DFT results

germanium (Ge) (space group P6$_{3}$/mmc) / PBEsol / density of states within about 0.2 eV of the Fermi level 0.436 states/eV per atom / mean Fermi velocity 12.61 10⁵ m/s